Calculated properties

- orthorhombic VTiGe2 in Pmmm: PET-OMat-S (machine-learned potential) atomic volume 15.4 Å3/atom
- Sb2Ga2N3As in Cm: DFT-LDA atomic volume 18.4 Å3/atom